According to PBEsol, ZrGeSi4O12 (No. 21) (remark: doubtful) has a hole mass (harmonic mean over directions) of 2.525 m_e.

According to PBE, a (001) film of GaAl4 (about 12 Å thick ({311} on the underlying cubic axes), with Zn for the outermost Al) (remark: doubtful) has a density of states within about 0.2 eV of the Fermi level of 0.455 states/eV per atom.

At the PBE level, a neutral Ta-on-Ti antisite in TaTiC2 (No. 123) (supercell of 32 atoms) shows a mean outward shift of the defect site's first shell of neighbours of 0.013 Å and a largest shift of a host atom of 0.018 Å.

At the r²SCAN level, Sr2TiSnO6 (No. 123) shows a lattice constant a of 5.638 Å, a lattice constant c of 4.002 Å, a density of 5.714 g/cm³, a mean distance to the nearest neighbour of 2.138 Å and a mean distance from Sr to its 12 nearest neighbours of 2.823 Å.

At the PBEsol level, a sheet of GaS shows an ionization potential of 6.26 eV.

According to MACE-MPA-0 (machine-learned potential), the (001) surface plane of sanmartinite (ZnWO4) (7.5 Å thick) has a surface energy of 1.01 J/m².

At the SevenNet-0 (machine-learned potential) level, a neutral Al-on-Co antisite in B2 CoAl (supercell of 32 atoms, under cobalt-rich conditions) shows a formation energy of 2.52 eV.

At the SCAN level, the (110) surface plane of RuAl2 (No. 139) (4.4 Å thick) shows a work function of 4.59 eV.

According to PBE0@PBE, InAlGaN3 (No. 9) has a calculated band gap of 3.52 eV.

According to HSE06@PBE, Al2AsSb (No. 21) has a calculated widest gap near the Fermi level of 1.714 eV and a calculated gap between filled and empty levels of 1.714 eV.

At the PBE level, the (11-20) surface plane of GaBP2 (No. 156) (7.1 Å thick) shows an electron affinity of 4.24 eV.

At the PBEsol level, ScCu2N2Cl (P-6m2) shows an elastic constant C33 of 288.8 GPa, an elastic constant C44 of 32.99 GPa, a Poisson's ratio (Hill average) of 0.342, a longitudinal speed of sound in a polycrystal of 6.212 km/s, a transverse speed of sound in a polycrystal of 3.048 km/s and an elastic Debye temperature of 438.4 K.